## low-density non-crystalline InGaZnO4 (mass density 5.24 g/cm³), In atom (bonded to 5 O at 2.02 to 2.37 Å), quenched structure 5, no defects
DFT (r2SCAN) results
remark: such values missed their lab check, which had only other elements; a learned potential made the glass
quadrupole coupling C_Q of ¹¹⁵In: -274 MHz
field-gradient asymmetry η: 0.56

## amorphous In-Ga-Zn-O (In:Ga:Zn = 10:1:1), In atom (bonded to 5 O; 3.34 Å from the defect) at an O vacancy holding one H (charge -1; as H on metal; the missing O was bonded to 4 In; nearest metals In at 1.7 Å, In at 1.9 Å, In at 2.2 Å, In at 3.1 Å and In at 3.7 Å)
HSE06 on r2SCAN geometries results
remark: such values missed their lab check, which had only other elements; a learned potential made the glass; it may ionize in a larger cell; metals trap two of the electrons, and in HSE06 such forms are almost never as stable as charge +1
quadrupole coupling C_Q of ¹¹⁵In: -226 MHz

## amorphous In-Ga-Zn-O (In:Ga:Zn = 1:1:2), In atom (bonded to 5 O; 3.59 Å from the defect) at interstitial H (charge -1; as a hydroxyl; nearest metals Zn at 2.3 Å, Zn at 2.5 Å, Zn at 2.6 Å, In at 2.9 Å and Zn at 2.9 Å)
HSE06 on r2SCAN geometries results
remark: such values missed their lab check, which had only other elements; a learned potential made the glass; it may ionize in a larger cell; metals trap two of the electrons, and in HSE06 such forms are almost never as stable as charge +1; includes a lasting rearrangement of the glass
quadrupole coupling C_Q of ¹¹⁵In: 245 MHz

## amorphous In-Ga-Zn-O (In:Ga:Zn = 2:1:1), In atom (bonded to 5 O at 2.07 to 2.29 Å), quenched structure 5, no defects
DFT (r2SCAN) results
remark: such values missed their lab check, which had only other elements; a learned potential made the glass
quadrupole coupling C_Q of ¹¹⁵In: -215 MHz
field-gradient asymmetry η: 0.22

## amorphous In-Ga-Zn-O (In:Ga:Zn = 4:2:3), In atom (bonded to 5 O; 3.60 Å from the defect) at an O vacancy holding one H (charge -1; as H on metal; the missing O was bonded to 1 In, 1 Ga and 1 Zn; nearest metals Ga at 1.4 Å, In at 1.8 Å, Zn at 2.2 Å, In at 3.2 Å and Zn at 3.3 Å)
LAK on r2SCAN geometries results
remark: such values missed their lab check, which had only other elements; a learned potential made the glass; it may ionize in a larger cell; metals trap two of the electrons, and in HSE06 such forms are almost never as stable as charge +1
quadrupole coupling C_Q of ¹¹⁵In: 199 MHz

## amorphous In-Ga-Zn-O (In:Ga:Zn = 3:1:2), In atom (bonded to 6 O at 2.05 to 2.30 Å), quenched structure 2, no defects
HSE06 on r2SCAN geometries results
remark: such values missed their lab check, which had only other elements; a learned potential made the glass
quadrupole coupling C_Q of ¹¹⁵In: -249 MHz

## amorphous ternary oxide containing indium and zinc in a mole ratio of 1 to 1, In atom (bonded to 6 O; 3.89 Å from the defect) at interstitial H (charge -1; as H on metal; nearest metals In at 1.7 Å, In at 1.9 Å, In at 2.7 Å, In at 2.8 Å and In at 3.4 Å)
DFT (r2SCAN) results
remark: such values missed their lab check, which had only other elements; a learned potential made the glass; usually not the lowest form at this charge; the sign means little, as η is near 1
quadrupole coupling C_Q of ¹¹⁵In: 258 MHz
field-gradient asymmetry η: 0.95

## amorphous ternary oxide containing indium and zinc in a mole ratio of 2 to 1, In atom (bonded to 5 O; to 6 O without the defect; 3.55 Å from the defect) at interstitial H (charge +1; as a hydroxyl; nearest metals In at 2.4 Å, In at 2.7 Å, In at 2.8 Å, In at 2.9 Å and In at 3.3 Å)
HSE06 on r2SCAN geometries results
remark: such values missed their lab check, which had only other elements; a learned potential made the glass
quadrupole coupling C_Q of ¹¹⁵In: -233 MHz

## amorphous In-Ga-Zn-O (In:Ga:Zn = 5:1:3), In atom (bonded to 5 O; 3.64 Å from the defect) at an O vacancy holding two H (charge +2; as one H on metal and a hydroxyl; the missing O was bonded to 3 In and 1 Ga; nearest metals Ga at 1.8 Å, In at 2.3 Å, In at 2.3 Å, In at 2.3 Å and In at 3.5 Å)
LAK on r2SCAN geometries results
remark: such values missed their lab check, which had only other elements; a learned potential made the glass
quadrupole coupling C_Q of ¹¹⁵In: 143 MHz

## amorphous In-Ga-Zn-O (In:Ga:Zn = 2:1:2), In atom (bonded to 5 O; 2.59 Å from the defect) at interstitial H (charge -1; as a hydroxyl; nearest metals In at 2.6 Å, Zn at 2.7 Å, In at 2.7 Å, In at 2.7 Å and In at 2.8 Å)
HSE06 on r2SCAN geometries results
remark: such values missed their lab check, which had only other elements; a learned potential made the glass; it may ionize in a larger cell; metals trap two of the electrons, and in HSE06 such forms are almost never as stable as charge +1; includes a lasting rearrangement of the glass
quadrupole coupling C_Q of ¹¹⁵In: -184 MHz

## amorphous In-Zn oxide (In:Zn = 1:2), In atom (bonded to 6 O; 3.99 Å from the defect) at interstitial H (charge -1; as H on metal; nearest metals In at 1.9 Å, In at 1.9 Å, In at 3.1 Å, Zn at 3.1 Å and Zn at 3.2 Å)
HSE06 on r2SCAN geometries results
remark: such values missed their lab check, which had only other elements; a learned potential made the glass; usually not the lowest form at this charge
quadrupole coupling C_Q of ¹¹⁵In: 344 MHz

## amorphous In-Ga-Zn oxide (In:Ga:Zn = 2:2:1), In atom (bonded to 6 O at 2.12 to 2.45 Å), defect-free, quenched sample 3
HSE06 on r2SCAN geometries results
remark: such values missed their lab check, which had only other elements; a learned potential made the glass
quadrupole coupling C_Q of ¹¹⁵In: 236 MHz

## amorphous In-Ga-Zn-O (In:Ga:Zn = 2:1:3), In atom (with a share of the trapped electrons; neighbours O at 2.13, 2.14 and 2.25 Å; nearest metal In at 2.82 Å; 4.56 Å from the defect) at interstitial H (charge -1; as a hydroxyl; nearest metals Zn at 2.4 Å, Ga at 2.5 Å, In at 2.7 Å, In at 2.7 Å and In at 2.7 Å)
HSE06 on r2SCAN geometries results
remark: such values missed their lab check, which had only other elements; a learned potential made the glass; metals trap two of the electrons, and in HSE06 such forms are almost never as stable as charge +1; includes a lasting rearrangement of the glass; the sign means little, as η is near 1
quadrupole coupling C_Q of ¹¹⁵In: -306 MHz
field-gradient asymmetry η: 0.94

## amorphous-phase In2O3, In atom (bonded to 5 O; 3.24 Å from the defect) at interstitial H (charge +1; as a hydroxyl; nearest metals In at 2.6 Å, In at 2.7 Å, In at 2.8 Å, In at 2.9 Å and In at 3.1 Å)
DFT (r2SCAN) results
remark: such values missed their lab check, which had only other elements; a learned potential made the glass
quadrupole coupling C_Q of ¹¹⁵In: -207 MHz
field-gradient asymmetry η: 0.50

## amorphous In-Ga-Zn-O (In:Ga:Zn = 4:1:1), In atom (bonded to 5 O; to 6 O without the defect; 3.98 Å from the defect) at an O vacancy holding two H (charge +2; as one H on metal and a hydroxyl; the missing O was bonded to 3 In and 1 Ga; nearest metals In at 2.2 Å, In at 2.2 Å, In at 2.3 Å, Ga at 2.4 Å and In at 3.1 Å)
LAK on r2SCAN geometries results
remark: such values missed their lab check, which had only other elements; a learned potential made the glass; the sign means little, as η is near 1
quadrupole coupling C_Q of ¹¹⁵In: 236 MHz

## amorphous ternary oxide containing indium and zinc in a mole ratio of 5 to 1, In atom (bonded to 6 O at 2.07 to 2.34 Å), quenched structure 1, no defects
DFT (r2SCAN) results
remark: such values missed their lab check, which had only other elements; a learned potential made the glass
quadrupole coupling C_Q of ¹¹⁵In: 236 MHz
field-gradient asymmetry η: 0.76

## amorphous In-Ga-Zn-O (In:Ga:Zn = 1:1:4), In atom (bonded to 5 O; 2.58 Å from the defect) at interstitial H (charge -1; as a hydroxyl; nearest metals Ga at 2.5 Å, In at 2.5 Å, In at 2.6 Å, In at 2.7 Å and Zn at 2.8 Å)
LAK on r2SCAN geometries results
remark: such values missed their lab check, which had only other elements; a learned potential made the glass; it may ionize in a larger cell; metals trap two of the electrons, and in HSE06 such forms are almost never as stable as charge +1; includes a lasting rearrangement of the glass
quadrupole coupling C_Q of ¹¹⁵In: 159 MHz

## amorphous In-Ga oxide (In:Ga = 1:1), In atom (bonded to 5 O; 3.87 Å from the defect) at an O vacancy holding one H (charge -1; as H on metal; the missing O was bonded to 4 In; nearest metals In at 2.1 Å, In at 2.3 Å, In at 2.3 Å, In at 2.6 Å and Ga at 3.1 Å)
DFT (r2SCAN) results
remark: such values missed their lab check, which had only other elements; a learned potential made the glass; it may ionize in a larger cell; metals trap two of the electrons, and in HSE06 such forms are almost never as stable as charge +1
quadrupole coupling C_Q of ¹¹⁵In: -122 MHz
field-gradient asymmetry η: 0.53